Computed values

NbCoB (P6̄2m) was studied in DFT (r2SCAN), where its E_f equals -0.6 eV atom⁻¹. CoCmO₃ (R3̄c) was studied in r²SCAN+U, where its E_f equals -2.4 eV atom⁻¹. MnTh6Cl15 (Im-3m) was studied in r²SCAN+rVV10, where its E_f equals -2.2 eV atom⁻¹. Within DFT (r2SCAN), RbCoNp₂S₄ (Cmcm) is found to have an E_f of -1.7 eV atom⁻¹. Rb₂AgCuF₈ (Immm) was studied in DFT (r2SCAN), where its E_f equals -2.0 eV atom⁻¹. Experimentally, Mg2Ni (hexagonal, P6222) has a formation enthalpy of -12.4 kcal/mol, or -0.179 eV/atom (298 K). Within DFT (r2SCAN), Mg₂Ni (Fddd) is found to have an E_f of -0.1 eV atom⁻¹. TlNiInBr6 (P312) was studied in r²SCAN+U+rVV10, where its E_f equals -0.8 eV atom⁻¹. Within r²SCAN+rVV10, HgAuBr4 (C2/c) is found to have an E_f of -0.3 eV atom⁻¹. Within DFT (r2SCAN), Ti₃Mo₂Al (P4/mmm) is found to have an E_f of -0.2 eV atom⁻¹. KHgAsSe₃ (P2₁/m) was studied in r²SCAN+rVV10, where its E_f equals -0.5 eV atom⁻¹. Within DFT (r2SCAN), La₆Ga₂Sn (Immm) is found to have an E_f of -0.5 eV atom⁻¹. Within r²SCAN+rVV10, CsLiThS3 (Cmcm) is found to have an E_f of -2.0 eV atom⁻¹. Within r²SCAN+rVV10, IrICl₂ (P1̄) is found to have an E_f of -0.6 eV atom⁻¹. Within DFT (r2SCAN), CaNi₃PdB (P6/mmm) is found to have an E_f of -0.4 eV atom⁻¹. Within r²SCAN+U, BiCdPuO₆ (P3̄1c) is found to have an E_f of -1.7 eV atom⁻¹. Within DFT (r2SCAN), CaPd(CO₃)₂ (R3̄) is found to have an E_f of -1.7 eV atom⁻¹. La₉YIn₂ (P4/mmm) was studied in DFT (r2SCAN), where its E_f equals -0.2 eV atom⁻¹. Rb₃Cu₂F₇ (I4/mmm) was studied in r²SCAN+U, where its E_f equals -2.5 eV atom⁻¹. Ag₆Au₅Ga (C2/m) was studied in DFT (r2SCAN), where its E_f equals -0.1 eV atom⁻¹. W2GaSi3 (P4mm) was studied in DFT (r2SCAN), where its E_f equals -0.2 eV atom⁻¹. TlCaInSe3 (Cmcm) was studied in r²SCAN+rVV10, where its E_f equals -1.1 eV atom⁻¹. CsNaThO₃ (P2₁/m) was studied in DFT (r2SCAN), where its E_f equals -2.7 eV atom⁻¹. Rb₂NiCrSe₄ (Fddd) was studied in r²SCAN+rVV10, where its E_f equals -0.9 eV atom⁻¹. Within r²SCAN+rVV10, C5H12ClNO (P21/c) is found to have an E_f of -0.4 eV atom⁻¹.